compound, symmetry, case, functional, remark, result
c-boron nitride, -, "C substituting for B (C_B), q = 0, S = 1/2, approximately C_3v symmetry", r2SCAN on HSE06 geometries, this charge is never the stable one, combined contribution of all boron atoms to the net spin magnetisation 0.20 electrons; combined contribution of all carbon atoms to the net spin magnetisation 0.55 electrons; combined contribution of all nitrogen atoms to the net spin magnetisation 0.25 electrons
diamond cubic elemental silicon, Fd-3m, "B–Pt defect pair (B_Si–Pt_Si), q = 0, S = 1/2, approximately C_3v symmetry", HSE06, -, combined contribution of all boron atoms to the net spin magnetisation 0.27 electrons; combined contribution of all platinum atoms to the net spin magnetisation 0.14 electrons; combined contribution of all silicon atoms to the net spin magnetisation 0.58 electrons
β-Si3N4, P63/m, "B on Si's site next to C on N's site, charge -1, spin 1/2, on the N site with 3 Si at a mean 1.73 Å, about Cs symmetry", r2SCAN on HSE06 geometries, -, combined contribution of all boron atoms to the net spin magnetisation -0.01 electrons; combined contribution of all carbon atoms to the net spin magnetisation 0.74 electrons; combined contribution of all nitrogen atoms to the net spin magnetisation 0.21 electrons; combined contribution of all silicon atoms to the net spin magnetisation 0.06 electrons